Q: What does r2SCAN+rVV10 give for a sheet of Sb4SeTe5 (space group C2/m) (1 layer)?
A: The electron affinity (EA) is 4.29 eV.

Q: What does PBEsol give for a (110)-oriented zinc-blende cuprous chloride surface (5.6 Å slab)?
A: The VBM depth below vacuum is 5.35 eV.

Task: estimate the vdW-DF-cx result for the (010) surface of VMo4 (space group Fmmm) (6.7 Å film) (remark: doubtful: it includes the strain energy of another functional's geometry).
Answer: E_surf 3.49 J m-2

Task: estimate the AM05 result for Nb substituting for W (next to 2 Mo and 6 W) in W3Mo2 (space group Fmmm) (16.7% Nb).
Answer: D(E) averaged from about 0.4 eV below to about 0.4 eV above EF 0.523 states/eV per atom

Task: estimate the PW91 result for the (110) surface of HfNiSi (space group F-43m) (6.1 Å film).
Answer: work function 3.75 eV

Task: estimate the vdW-DF-C09 result for tetragonal strontium hafnium oxide (space group I4/mcm, tetragonal) (remark: doubtful: it includes the strain energy of another functional's geometry).
Answer: formation energy per atom -3.71 eV per atom
Experimentally, SrHfO3 (Pnma) has a formation enthalpy of -426.26 kcal/mol, or -3.6969 eV/atom (298 K).

Task: estimate the LDA result for neutral v_Si (site 5 of 7) in Sn5Si7 (space group P1, triclinic) (Sn-rich limit, 24-atom supercell) (remark: doubtful: it includes the strain energy of another functional's geometry).
Answer: defect formation enthalpy ΔHf 2.17 eV

Q: What does r²SCAN give for CoMnLi2As2 (space group P-4m2, tetragonal)?
A: The net spin moment is 0.82 Bohr magnetons per atom.

Q: What does r²SCAN give for Zn_Cu (site 2 of 3) in η2-CuAl (space group C2/m, monoclinic) (20% Zn doping)?
A: The D(E) averaged from about 0.4 eV below to about 0.4 eV above EF is 0.211 states/eV per atom.

Q: What does SevenNet-0 (machine-learned potential) give for ZnAgScPr (space group P4mm, tetragonal)?
A: The elastic stiffness coefficient c44 is 17.85 GPa, the Poisson's ratio (Hill) is 0.372, the longitudinal wave speed cL in a polycrystal is 3.484 km/s, the polycrystalline transverse sound velocity is 1.573 km/s and the Debye temperature from elastic constants is 186.5 K.

Task: estimate the rev-vdW-DF2 result for a (11-20)-oriented AlTi3N4 surface (space group P3m1, trigonal) (4.8 Å slab).
Answer: D(E) averaged from about 0.2 eV below to about 0.2 eV above EF 0.348 states/eV per atom

Q: What does PBE+D3(BJ) give for a neutral S vacancy in NbWS2Se2 (space group P-6m2) (24-atom cell)?
A: The average outward movement of the atoms coordinating the defect site is -0.023 Å and the maximum host-atom displacement is 0.036 Å.

Q: What does HSE03 give for a (100)-oriented WTiO5 surface (space group Pmn21, orthorhombic) (3.8 Å slab)?
A: The theoretical lowest direct band-gap energy E_dir is 4.001 eV.

Q: What does r²SCAN give for the (11-20) surface of TaMoC2 (space group P-6m2) (5.9 Å film)?
A: The average nearest-neighbor distance is 2.081 Å, the slab thickness between the outermost nuclei is 4.342 Å and the shortest interatomic distance is 1.994 Å.

Q: What does PET-OMAD-S (machine-learned potential) give for Nb8C3N3 (space group C222, orthorhombic)?
A: The cell volume per atom is 12.0 A^3/atom.

Q: What does PBEsol give for a (11-20)-oriented Y2CH2 surface (space group P-3m1, trigonal) (5.4 Å slab)?
A: The slab thickness between the outermost nuclei is 3.552 Å and the shortest interatomic distance is 2.128 Å.

Task: estimate the PBEsol result for neutral v_Ti (11-fold site) in GaTi2 (space group P63/mmc, hexagonal) (Ti-rich limit, 36-atom supercell).
Answer: defect formation enthalpy ΔHf 1.98 eV

Task: estimate the r2SCAN0 result for Ge3Si (space group P3m1, trigonal).
Answer: theoretical widest band gap in the vicinity of the Fermi level 1.375 eV and theoretical electronic gap between occupied and empty levels 1.375 eV

Task: estimate the PBEsol result for a (10-11)-oriented Ru2Rh surface (space group P-3m1, trigonal) (11.0 Å slab) (remark: doubtful: it includes the strain energy of another functional's geometry).
Answer: E_surf 3.24 J m-2

Task: estimate the PBEsol result for the (100) surface of KLaC2O6 (space group Pmn21) (5.1 Å film).
Answer: theoretical lowest direct band-gap energy E_dir 3.670 eV

Task: estimate the PBEsol result for cubic perovskite barium ruthenium trioxide (space group Pm-3m, cubic).
Answer: D(E) averaged from about 0.4 eV below to about 0.4 eV above EF 0.644 states/eV per atom, spin polarisation near the Fermi level 0.31 % and maximum local spin moment 0.995 μ_B

Task: estimate the PET-MAD-S 1.6 (machine-learned potential) result for a (11-20)-oriented Ga2InAs3 surface (space group P3m1, trigonal) (6.2 Å slab).
Answer: E_surf 0.65 J m-2

Task: estimate the WC result for N_O (site 2 of 4) in Ti2PbSrO6 (space group Pmm2, orthorhombic) (8.33% N doping).
Answer: total magnetic moment per cell 1 μ_B and maximum local spin moment 0.219 μ_B

Task: estimate the r²SCAN result for SnTiSr2O6 (space group Fm-3m, cubic) (remark: doubtful: it includes the strain energy of another functional's geometry).
Answer: formation energy per atom -3.00 eV per atom

Task: estimate the rev-vdW-DF2 result for a (010)-oriented Ge3SSeTe surface (space group Cm, monoclinic) (8.0 Å slab).
Answer: theoretical energy gap 0.77 eV

Task: estimate the PBEsol result for neutral Al_Ga in a sheet of AlGaTe2 (in-plane strain εxx = εyy = -0.8%, 36 atoms per cell) (remark: doubtful).
Answer: electron affinity (EA) 3.64 eV

Q: What does PBEsol give for Si_N in w-boron nitride (space group P63mc, hexagonal) (-0.75% (0001) epitaxial strain, dopant fraction 1/18)?
A: The substitutional energy is 11.75 eV.

Q: What does PW91 give for a (001)-oriented Sn4Pt surface (space group Ccce, orthorhombic) (9.6 Å slab)?
A: The D(E) averaged from about 0.2 eV below to about 0.2 eV above EF is 0.586 states/eV per atom.

Q: What does HSE06 give for AlIn2ScO6 (space group R3, rhombohedral)?
A: The theoretical widest band gap in the vicinity of the Fermi level is 4.513 eV and the theoretical electronic gap between occupied and empty levels is 4.513 eV.

Q: What does PBE give for GaTa12Ge3 (space group Fm-3, cubic)?
A: The formation energy per atom is -0.13 eV per atom.

Q: What does PBE give for a (010) slab of calcium diantimonide (~9 Å thick, outermost Ca replaced by Eu)?
A: The net spin moment is 1.13 Bohr magnetons per atom.

Q: What does r²SCAN give for a two-dimensional structure of Bi2Sb2S3Te3?
A: The VBM depth below vacuum is 5.69 eV.